Simulation summary

When zinc germanium dinitride (ZnGeN2) in R-3m (-2.4% equibiaxial strain in (0001)) is calculated with DFT (PBEsol) (remark: doubtful), the hole effective mass (harmonic mean over directions) is 0.609 m_e.
When β-SrCN2 in R-3m is calculated with DFT (PBEsol), the hole effective mass (harmonic mean over directions) is 0.859 m_e.
When In3P2As in I-4m2 is calculated with DFT (PBE), the hole effective mass (harmonic mean over directions) is 0.067 m_e.
When 2H-copper indium oxide in P63/mmc is calculated with SCAN, the hole effective mass (harmonic mean over directions) is 2.825 m_e.
When hexagonal trilithium phosphide in P63/mmc (+2% equibiaxial strain in (11-20)) is calculated with DFT-LDA, the hole effective mass (harmonic mean over directions) is 0.581 m_e.
When MgZn2SSe2 in I-4m2 is calculated with DFT (PBE), the hole effective mass (harmonic mean over directions) is 0.360 m_e, the Hill-averaged shear modulus G_H is 23.33 GPa, the Young's modulus E in the Hill approximation is 61.50 GPa, the elastic stiffness constant C11 is 96.00 GPa and the elastic stiffness constant C12 is 25.74 GPa.
We ran DFT (PBEsol) on magnesium tin nitride (MgSnN2) in R-3m and found that its hole effective mass (harmonic mean over directions) is 0.965 m_e, its Hill-averaged shear modulus G_H is 124.0 GPa, its Young's modulus E in the Hill approximation is 299.1 GPa, its elastic stiffness constant C11 is 387.9 GPa and its elastic stiffness constant C12 is 93.42 GPa.
When antifluorite dirubidium sulfide is calculated with PBE+D4 (remark: doubtful), the hole effective mass (harmonic mean over directions) is 2.715 m_e.
We ran DFT (PBE) on InBN2 in P-4m2 and found that its hole effective mass (harmonic mean over directions) is 0.311 m_e.
We ran GFN1-xTB (tight binding) on diamond (carbon) (-0.8% uniaxial strain parallel to [001]) and found that its hole effective mass (harmonic mean over directions) is 0.418 m_e, its energy relative to the unstrained structure is 1.080 meV atom⁻¹ and its stress along the uniaxial loading direction (positive for tension) is -7.759 GPa. In the lab, C (diamond, Fd-3m) shows a hole mass of 1.1 m_e (single crystal, 1e+16 carriers per cm³, 300 K, type IIb, p-type, optical).
We ran r2SCAN meta-GGA on SnGeO4 in Cmmm and found that its hole effective mass (harmonic mean over directions) is 1.369 m_e.
When Ge2STe in R3m is calculated with rev-vdW-DF2, the hole effective mass (harmonic mean over directions) is 0.223 m_e, the Hill-averaged shear modulus G_H is 24.82 GPa, the Young's modulus E in the Hill approximation is 61.55 GPa, the elastic stiffness constant C11 is 100.1 GPa and the elastic stiffness constant C12 is 27.41 GPa.
We ran PBE+D3 on cubic K3Bi in Fm-3m (remark: doubtful: the gap is so narrow that the bands may be inverted) and found that its hole effective mass (harmonic mean over directions) is 0.157 m_e.
When the rubidium lithium sulfide RbLiS in P4/nmm is calculated with DFT (PBEsol), the hole effective mass (harmonic mean over directions) is 1.047 m_e, the Hill-averaged shear modulus G_H is 16.78 GPa, the Young's modulus E in the Hill approximation is 41.75 GPa, the elastic stiffness constant C11 is 54.30 GPa and the elastic stiffness constant C12 is 13.20 GPa.
We ran DFT-LDA on BAlN2 in R3m (remark: doubtful) and found that its hole effective mass (harmonic mean over directions) is 0.706 m_e.
We ran DFT-LDA on fluorite CdF2 in Fm-3m (at 2.5 GPa) and found that its hole effective mass (harmonic mean over directions) is 2.833 m_e.
When boron subphosphide (B6P) in R-3m (+2.4% biaxial strain parallel to (0001), zero out-of-plane strain) is calculated with WC (remark: doubtful), the hole effective mass (harmonic mean over directions) is 0.700 m_e.
We ran DFT (PBEsol) on Na2HCl in P4/mmm and found that its hole effective mass (harmonic mean over directions) is 1.242 m_e, its Hill-averaged shear modulus G_H is 16.16 GPa, its Young's modulus E in the Hill approximation is 39.79 GPa, its highest Γ-point phonon frequency of the simulation cell is 559.8 cm-1, its Poisson's ratio (Voigt–Reuss–Hill average) is 0.231 and its isotropic aggregate V_P is 5.107 km s⁻¹.
We ran DFT (PBE) on Mg3ZnSe4 in Cm and found that its hole effective mass (harmonic mean over directions) is 0.453 m_e and its mixing energy relative to ZnSe and MgSe in the P63mc structure is 10.53 meV atom⁻¹.
We ran DFT-LDA on 3C-carborundum (+2% equibiaxial strain in (110)) and found that its hole effective mass (harmonic mean over directions) is 0.505 m_e. Measurements on unstrained SiC (3C, F-43m) find a hole mass of 0.45 m_e.
When strontiofluorite (strontium difluoride) (+0.75% equibiaxial strain in (110)) is calculated with DFT (PBEsol) (remark: doubtful), the hole effective mass (harmonic mean over directions) is 2.125 m_e.
When the magnesium zinc selenide MgZnSe2 in P3m1 is calculated with DFT (PBEsol), the hole effective mass (harmonic mean over directions) is 0.334 m_e, the Hill-averaged shear modulus G_H is 18.98 GPa, the Young's modulus E in the Hill approximation is 51.08 GPa, the elastic stiffness constant C11 is 82.34 GPa and the elastic stiffness constant C12 is 43.81 GPa.
When beta-sodium azide is calculated with r2SCAN meta-GGA, the hole effective mass (harmonic mean over directions) is 2.132 m_e.
When cubic indium monophosphide in F-43m (+1.2% uniaxial strain parallel to [111]) is calculated with DFT (PBEsol), the hole effective mass (harmonic mean over directions) is 0.105 m_e, the Hill-averaged shear modulus G_H is 31.97 GPa, the Young's modulus E in the Hill approximation is 82.33 GPa, the energy relative to the unstrained structure is 1.209 meV atom⁻¹ and the stress along the uniaxial loading direction (positive for tension) is 1.273 GPa. In experiments on unstrained InP (F-43m), the hole mass is 0.6 m_e (298 K, density-of-states) and the Young's modulus is 89 GPa. In experiments on unstrained InP (zincblende, F-43m), the shear modulus is 36.5 GPa (isotropic polycrystal average).